Simulation summary

- a-SiO<sub>2</sub> surface at a coverage of 4.1 OH/nm², band of the symmetric C-H stretch of CH3 bonded to N (one mode per cell) at the reacting site after the step (O)2Hf(NEtMe)2* + H2O → (O)2Hf(NEtMe)(OH)* + HNEtMe (earlier: Hf(NEtMe)4 binds at O-H and loses NEtMe as HNEtMe, then the grafted group loses NEtMe as HNEtMe to another O-H), 1.5 nm² cell: PBEsol (remark: not checked against measurements; one small patch, and a learned potential made the glass; the product may have lower forms) infrared intensity (per cell, field normal to the surface) 1.6 km/mol